a single Ti adatom on bare AlN(10-10) by DFT-PBEsol (remark: the same calculation in r2SCAN+rVV10 missed its lab check on metal adatoms; the adatom is metastable, as it's lower once it enters or rearranges the surface) -> adsorption energy from the free atom (negative if bound) -4.357 eV
Ni-substituted polar orthorhombic HfO₂ with Ni on 6.25% of cation sites and 3.12% of the O sites vacant to compensate it, zero external stress, random alloy modelled by one Hf₃₀Ni₂O₆₂ SQS by HSE06 on r2SCAN+rVV10 geometries (remark: not checked against measurements) -> computed band gap (counting any defect levels) 4.51 eV
clean (111) surface of rhodium, C atom (bonded to 2 H, C and S) of intact adsorbed BuSH, adsorbed at a surface density of 1.01 × 10¹⁴ per cm² by r2SCAN ΔSCF on r2SCAN+rVV10 geometries (remark: its lab check passed, but had no case like this; at best metastable, as a reacted form is lower) -> core-level C 1s binding energy (from the Fermi level, calibrated to one measured line) 285.02 eV
bcc Mo(211) with one adsorbed S atom per cell, 146 Å² surface cell by PBEsol + Boltzmann transport (remark: the same calculation in r2SCAN missed its lab check) -> diffuseness 1 - p of electron scattering (share of drift momentum lost, 0 if specular) 0.568, added resistivity times thickness per surface of a thick film (averaged over current directions) 6.33 μΩ cm nm, added resistivity times thickness per surface of a thick film (current along [1-1-1]) 5.49 μΩ cm nm, added resistivity times thickness per surface of a thick film (current along [01-1]) 7.16 μΩ cm nm, diffuse-scattering cross-section per defect 20.6 Å², rise in resistivity times thickness over the clean surface's, scaled to one defect per nm² 2.29 μΩ cm nm